DFT results

compound  symmetry  case  theory  remark  result
bare Ru(0001)  -  reaction MoO2Cl2 → MoO2Cl2* (between the inhibitors) at a full inhibitor layer of ethanol (bound by EtOH → C2H5O* + ½ H2; 5.7 per nm²), less one molecule per cell,, 1.57 nm² cell, gas at 10 Pa  transition-state theory on r2SCAN+rVV10  not checked against measurements; from a constrained structure, not a true saddle; the adsorbed precursor is ionized, so this holds only at about one per cell; the inhibitors move aside, over an unknown barrier; the product can fall back, so it assumes a further step that takes 1 s; the top may be a constrained point on the way into the layer; with estimated vibrations  log10 of the net rate per site in s⁻¹ at 250 °C, for this reaction in the absence of competing ones 4.1; log10 of the net rate per site in s⁻¹ at 400 °C, for this reaction in the absence of competing ones 3.4; log10 of the net rate per site in s⁻¹ at 550 °C, for this reaction in the absence of competing ones 1.7
loss of one H atom from adsorbed N2H4 to the Mo(110) surface, leaving NH2NH* and H*, at a fluorine precoverage of 10.7 atoms per nm²  -  surface cell area 1.12 nm²  optB88-vdW//rev-vdW-DF2  not checked against measurements; the layer has a lower arrangement that the search missed  Δ_rE for separately adsorbed species -0.62 eV
Si-terminated C54-TiSi2(111) surface with one Si atom at 4.4 Å depth replaced by Hf  -  unit cell with a < b < c  rev-vdW-DF2  the clean surface is partly reconstructed  signed vertical distance of Hf above the clean slab's top atoms -4.27 angstrom; off-site relaxation distance of hafnium 0.12 angstrom; nearest-neighbor Hf–Si distance 2.62 angstrom; nearest-neighbor Hf–Ti distance 2.71 angstrom; Bader charge on Hf 0.86 e; largest host-lattice atomic displacement u_max 0.27 angstrom
reaction (Cp)* → cyclo[CCHCHCHCH]* + H* on Rh(111) precovered with 3.0 I per nm²  -  surface cell area 1.01 nm²  optB88-vdW//rev-vdW-DF2  the same calculation in rev-vdW-DF2 missed its lab check on clean surfaces' barriers  activation energy (E_a) relative to the adsorbed reactant state 1.26 eV; E_TS − E(separately adsorbed products) 0.49 eV; difference in gas-referenced transition-state energy between the covered and clean surfaces (covered − clean) 0.18 eV
CdTe  F-43m  Sb on Te's site at the coherent twin boundary on (111), a rotation twin, charge -1  r²SCAN  -  antimony Bader net charge at the nearest site to the fault plane -0.48 e; d_NN(Sb), site closest to fault plane 2.73 angstrom; QTAIM charge of Sb at a site remote from the fault -0.48 e; nearest-neighbor distance of Sb far from the fault 2.73 angstrom
Ga vacancy near the interface of amorphous SiO2 on amorphous InGaZnO4 (model 2)  -  within non-crystalline InGaZnO4, 2.4 Å from interface no. 1  TASK  one site in one model; shallow levels aren't counted; the defect moves or rebonds away from this site; includes a wider rearrangement of the stack  stable charge state q at E_F = E_V (amorphous InGaZnO4) 1 e; defect charge state with the Fermi level at the conduction band edge of amorphous InGaZnO4 -3 e
B1 magnesium oxide  -  Ge diffusing interstitially, path: the lowest for long-range travel within one plane, charge 0  r²SCAN  not checked against measurements  migration energy E_m at ΔV/V_0 = -1.5% (hydrostatic) 0.416 eV; migration energy E_m at ΔV/V_0 = +1.5% (hydrostatic) 0.369 eV; migration energy at -2% biaxial strain in the (001) plane for the most favorable orientation 0.300 eV; migration energy at +2% biaxial strain in the (001) plane for the most favorable orientation 0.201 eV; E_m under [110] uniaxial stress at -1% strain (most favourable orientation) 0.339 eV; E_m under [110] uniaxial stress at +1% strain (most favourable orientation) 0.357 eV
diamond cubic silicon  Fd-3m, no. 227  N-Sn pair (N_Si–Sn_Si), charge 0, spin 1/2, about C3v symmetry, nucleus: N with 3 Si at 1.86 to 1.87 Å, part of the defect, 2.84 Å from the atom with the most spin  HSE  -  ¹⁴N principal hyperfine coupling constant (smallest in magnitude) 79.4 MHz; ¹⁴N principal hyperfine coupling constant (middle by magnitude) 79.4 MHz; A(¹⁴N) principal value (largest in magnitude) 90.7 MHz; core-polarization contribution to the ¹⁴N isotropic hyperfine coupling constant -2.22 MHz
a shorted capacitor of wurtzite AlN (0001) between RhAl(110) electrodes  -  8 cation planes thick, CsCl-type RhAl strained to fit the film, abrupt single-domain model  r2SCAN+rVV10  not checked against measurements; the electrode is strained by up to 6.4%  P_z(film center)/P_z(bulk) 100 %
the first intermediate in the aqueous cleavage of the Si-Ge bond of Si(GeH3)(OH)2-GeH3 (a cluster model of SiGe) by water (helped by H3PO4)  -  3 further explicit waters, etchant at 1 mol/L, associative path; at this point: adduct  B3LYP-D4/C-PCM  -  Si-Ge bond distance (bond to the leaving group) 2.485 angstrom
aqueous cleavage of the Si-B bond of SiH2(OH)-BH3⁻ (a cluster model of boron-doped silicon) by HF2⁻  -  direct reaction in 1 M etchant without forming an adduct, 3 extra explicit solvent waters  r2SCAN-D4/SMD//B3LYP-D4  this method missed its lab check; the change with temperature is unreliable; continuum solvation is poor at so high a charge  decadic logarithm of the Eyring–Polanyi rate per bond in s⁻¹ at 80 °C with etchant at 1 mol dm⁻³ -2.7
adlayer of atomic Mo on Mo/N-terminated β-Mo2N(001)  -  surface cell area 1.08 nm²  optB88-vdW//rev-vdW-DF2  not checked against measurements; the surface itself rearranges; lies above a mixture of thinner and denser layers in rev-vdW-DF2  mean formation energy per adsorbate under Mo-rich conditions (μ_Mo of the bulk solid) at 7.4 nm⁻² 0.96 eV